Simulation summary

formula; space group; functional; me* [m_e]
Cd4SeTe3; P-43m; PBEsol; 0.05
AgAsSi; R3m; r2SCAN; 0.19
wurtzite-stannite Ag2S4SiZn; -; r2SCAN; 0.23
Ca2MgS3; P-3m1; r2SCAN; 0.45